Computed values

| Formula | Space group | Case | Method | Remark | Result |
|---|---|---|---|---|---|
| Sc4Pd3Cu(100) | P4/mmm, no. 123 | outermost layer Pd3Cu, subsurface 4 Sc | r2SCAN meta-GGA | - | E_vac − EF 4.39 eV |
| YCu2O4(101) | I41/a, no. 88 | outermost layer O, subsurface O and 3 Cu, from the bulk band edges | HSE06 hybrid DFT | - | electron affinity 6.77 eV |
| Sc5AsSe4(001) | Immm, no. 71 | outermost layer ScSe, subsurface Se | r2SCAN meta-GGA | - | γ_surf 0.95 J m-2 |
| B | Pnnm | Al on B's site, site 4g at 0.33 0.98 0 | HSE06 hybrid DFT | - | double donor level (+2/+1) above Ev 0.50 eV; double donor level (+2/+1) below Ec 1.71 eV; donor level (+1/0) above Ev 0.81 eV; donor level (+1/0) below Ec 1.41 eV |
| PtHg2(110) | P4/mmm, no. 123 | outermost layer a half-occupied layer of Hg, subsurface Pt | r2SCAN meta-GGA | - | outward relaxation of surface Hg atoms relative to the slab center 0.49 Å |
| CsTmZnTe3 | Cmcm, no. 63 | Zn vacancy | r2SCAN+rVV10 with HSE06 band edges | further charges may be stable; 4f levels left out | double acceptor level (−1/−2) above Ev 0.67 eV; double acceptor level (−1/−2) below Ec 1.42 eV |
| LaCuMgFeO6 | Pc, no. 7 | - | r2SCAN meta-GGA | - | nearest-neighbour Fe–O distance 1.81 Å; nearest-neighbour Cu–O distance 1.91 Å; nearest-neighbour Mg–O distance 2.09 Å; nearest-neighbour La–O distance 2.32 Å |
| Mg0.75Mn0.25CuSb | F-43m, no. 216 | configurationally random alloy | r2SCAN meta-GGA | - | average nearest-neighbor distance d(Mg–Cu) 2.67 Å; average nearest-neighbor distance d(Mn–Cu) 2.65 Å |